Crystal & Space group & Case & Theory & Average volume per atom [A^3/atom] \\
\hline
Cd3GeS3Te & Amm2 & -4.5% biaxial strain in the (001) plane & PBEsol & 24.8 \\